Calculated properties

SrZrF6 (Fm-3m)
functional: PBEsol
remark: doubtful
electron effective mass: 3.11 m0

MgCdHg2Se4 (Pm)
functional: DD-r2SCANH+SOC
calculated band gap: 1.2 eV

BeZn3Se4 (beryllium zinc selenide) (Pm), (010) plane strained biaxially by +0.8%
functional: PBEsol
remark: without LO-TO splitting
highest phonon wavenumber at q = 0 (without LO–TO splitting): 468 cm⁻¹

rock-salt InSe (Fm-3m), +1.5% biaxial strain in the (001) plane
functional: PBEsol
remark: doubtful: the k-mesh, or the interpolation on it, may be too coarse
mean atomic volume: 25 Å³ per atom